Computed values

RbO4Br (Pnma), (100)-oriented surface, film thickness 4.7 Å by N12-SX -> ionisation energy 8.9 eV
Rb2ZnAsH (P21/m), (100) surface, 13.4 Å film by HSE06 -> extent of the slab's atomic coordinates along the surface normal 10.86 Å, minimum nearest-neighbour distance 1.709 Å